| crystal | space group | functional | crystal density [g/cc] | average distance from each atom to its closest neighbor [Å] | lattice parameter a [Å] | lattice parameter c [Å] | average distance from the N site to its 4 nearest neighbors [Å] |
|---|---|---|---|---|---|---|---|
| In4AlN5 | R3m | HSE06 hybrid DFT | 6.401 | 2.069 | 3.436 | 42.35 | 2.110 |